DFT results

Calculations on Cs2PaBr5F [I4mm] with r2SCAN+rVV10 yield a magnitude of the Pa spin magnetic moment with spin-orbit coupling of 0.71 μ_B and a net spin magnetic moment including spin–orbit interaction of 0.94 μB per formula unit.
Calculations on Nb2Pt9Cu [P4/mmm] with r2SCAN meta-GGA (remark: metallic, and in good metals electrons carry most of the heat) yield a Pugh ratio (K/G) of 2.60, a speed of sound (longitudinal) of 4.61 km s⁻¹, a S-wave velocity V_S of 2.33 km s⁻¹, a Debye-averaged speed of sound of 2.61 km s⁻¹, a Debye characteristic temperature of 313 K and a minimum lattice thermal conductivity κ_min of 0.84 W/(m·K).
Calculations on Mg8RhBi2 [C2/m] with r2SCAN meta-GGA yield an average Bader charge of Mg of 1.35 e, an average Bader charge of Rh of -5.91 e and an average Bader charge of Bi of -2.43 e.
Calculations on Ca3Al2Si4 [C2/m] with r2SCAN meta-GGA yield an elastic constant C44 of 40.0 GPa, an elastic constant C55 of 45.1 GPa, an elastic constant C66 of 50.6 GPa, an elastic constant C15 of 4.8 GPa, an elastic constant C25 of -8.5 GPa and an elastic constant C35 of -3.5 GPa.
Calculations on Sc2TaPd9 [P4/mmm] with r2SCAN meta-GGA yield an elastic constant C11 of 267 GPa, an elastic constant C12 of 135 GPa, an elastic constant C13 of 136 GPa, an elastic constant C33 of 258 GPa, an elastic constant C44 of 104 GPa and an elastic constant C66 of 109 GPa.
Calculations on AlCrO3 [R-3] with r2SCAN+U yield an average Bader charge of Al of 2.59 e, an average Bader charge of Cr of 1.87 e and an average Bader charge of O of -1.49 e.
With r2SCAN meta-GGA, we obtain for Ni4PdAu [F-43m] an on-site magnetic moment m_Ni of 0.65 μ_B and an on-site magnetic moment m_Pd of 0.10 μ_B.
With r2SCAN meta-GGA, we obtain for La2CuAl3 [Fmmm] an avg. Bader vol. (La) of 24.2 Å³, an avg. Bader vol. (Cu) of 23.9 Å³ and an avg. Bader vol. (Al) of 24.3 Å³.
Calculations on Ce6CrSi2S14 [P1] with r2SCAN meta-GGA yield an effective density of states at the valence band edge at 300 K of 1.6e+20 cm^-3, an energy offset ΔE to the next same-spin valence band of 0.20 eV and an energy separation between the spin-up and spin-down valence-band maxima of 1.68 eV.
With r2SCAN+U shifted to the HSE06 gap, we obtain for CrV2O6 [P-1] a calculated excess of the optical onset over the energy gap of 0.03 eV, a photon energy hν at the 10 per micron onset of direct absorption of 3.15 eV, an α at 589 nm (direct transitions only) of 0.00 per μm and a η_max of an ideal 0.5 μm thick solar cell (direct transitions only) of 11.6 %.
With r2SCAN+U, we obtain for copper ultraphosphate [P-1] an avg. Bader vol. (Cu) of 9.1 Å³, an avg. Bader vol. (P) of 2.9 Å³ and an avg. Bader vol. (O) of 16.0 Å³.
Calculations on BeGaVO4 [Cmcm] with r2SCAN+U yield a shortest Be–O distance of 1.60 Å, a shortest Ga–O distance of 1.82 Å and a shortest V–O distance of 1.96 Å.
With r2SCAN meta-GGA, we obtain for Ag9InGa2 [P4/mmm] an interband contribution to ε_2 at 0.5 eV of 46, an interband contribution to ε_2 at 0.75 eV of 26, an interband contribution to ε_2 at 1 eV of 33, an interband contribution to ε_2 at 1.25 eV of 25, an interband contribution to ε_2 at 1.5 eV of 13 and an interband contribution to ε_2 at 2 eV of 4.9.
With r2SCAN meta-GGA, we obtain for Sc2Ni2Ga [C2/c] a σ_abs/V for a small spherical nanoparticle in water at λ = 400–700 nm of 17 μm²/μm³ and a σ_abs/V for a small spherical nanoparticle in water at λ = 700–1350 nm of 5.3 μm²/μm³.
With r2SCAN+U, we obtain for Ca2Mn2O7 [P-1] an electron mass in a direction 17° away from the perpendicular to the b–c plane of 5.4 m₀ and an electron mass 16° off the c-axis of 14 m₀.
With r2SCAN+rVV10, we obtain for AlTa4Te4Se4 [F-43m] a ρ of 8.06 g/cm³.